Simulation summary

When a neutral Al-site vacancy (next to 8 Al and 4 Mo) in Al10 Cu1 Mo4 Ni1 (space group Pmmm) (32-atom supercell, referenced to the pure elements) is calculated with r2SCAN+rVV10, the formation enthalpy is 2.42 eV.